## MnIr2Al in P4/mmm, no. 123
DFT (LDA) results
formation energy: -0.47 eV/atom

## SrCaNI in P-6m2, no. 187
hybrid DFT (HSE06) results
computed band gap: 3.07 eV

## GaSbAl4N2P4 in Cm
rSCAN results
remark: doubtful: it includes the strain energy of another functional's geometry
formation energy: -0.58 eV/atom

## Ga4Se3S in P63mc, at 1.5 GPa
HSE06+D3 results
change in volume: -3.501 %